First-principles data

When Ce5Ga2Ge (I4/mcm) is calculated with r2SCAN meta-GGA, the ρ is 7.05 g/cc, the ΔE vs. competing phases is 13 meV per atom, the atomization energy per atom is 4.25 eV atom⁻¹ and the density of states at the Fermi level is 1.22 per eV per atom.
When Ca2ScNbO6 (P21/c) is calculated with r2SCAN meta-GGA, the ρ is 4.28 g/cc, the ΔE vs. competing phases is -25 meV per atom and the atomization energy per atom is 6.59 eV atom⁻¹.
We ran r2SCAN meta-GGA on Mg2GaCr3S8 (R-3m) and found that its ρ is 3.31 g/cc, its ΔE vs. competing phases is 28 meV per atom and its atomization energy per atom is 4.06 eV atom⁻¹.
When Gd3YO6 (R-3) is calculated with r2SCAN meta-GGA, the ρ is 7.00 g/cc, the ΔE vs. competing phases is 15 meV per atom and the atomization energy per atom is 7.07 eV atom⁻¹.
When La8PbBi5 (I-4) is calculated with r2SCAN+rVV10, the ρ is 8.17 g/cc, the ΔE vs. competing phases is 15 meV per atom, the atomization energy per atom is 4.61 eV atom⁻¹ and the density of states at the Fermi level is 0.64 per eV per atom.
When rock-salt YS (Fm-3m) is calculated with r2SCAN meta-GGA, the ρ is 4.76 g/cc, the ΔE vs. competing phases is -27 meV per atom and the density of states at the Fermi level is 0.45 per eV per atom. Experiment gives it a density of 4.83 g/cm³.
We ran r2SCAN meta-GGA on SrLa4H10 (R-3m) and found that its ρ is 4.69 g/cc, its ΔE vs. competing phases is 10 meV per atom, its atomization energy per atom is 3.44 eV atom⁻¹ and its density of states at the Fermi level is 0.27 per eV per atom.
When Ca4MgGa8O17 (P1) (no spin) is calculated with r2SCAN+U, the ρ is 4.92 g/cc.
When Sr2IrN2 (I4/mmm) is calculated with r2SCAN meta-GGA, the ρ is 6.88 g/cc, the ΔE vs. competing phases is -11 meV per atom, the atomization energy per atom is 4.77 eV atom⁻¹ and the density of states at the Fermi level is 0.47 per eV per atom.
When Ba2ZnSi2O7 (C2/c) is calculated with r2SCAN meta-GGA, the ρ is 4.72 g/cc, the ΔE vs. competing phases is -18 meV per atom and the atomization energy per atom is 5.87 eV atom⁻¹. In experiments on Ba2ZnSi2O7 (C2/c), the density is 4.75 g/cm³ (Eu-doped).
When Cs2TlYBr6 (Fm-3m) is calculated with r2SCAN+rVV10, the ρ is 4.24 g/cc, the ΔE vs. competing phases is 47 meV per atom and the atomization energy per atom is 3.60 eV atom⁻¹.
When V3N2 (R-3c) is calculated with r2SCAN meta-GGA, the ρ is 6.18 g/cc, the ΔE vs. competing phases is 47 meV per atom, the atomization energy per atom is 5.87 eV atom⁻¹ and the density of states at the Fermi level is 0.70 per eV per atom.
We ran r2SCAN meta-GGA on Sr10MnRu4O20 (I4/mmm) and found that its ρ is 5.79 g/cc, its ΔE vs. competing phases is 5 meV per atom, its atomization energy per atom is 5.38 eV atom⁻¹ and its density of states at the Fermi level is 0.20 per eV per atom.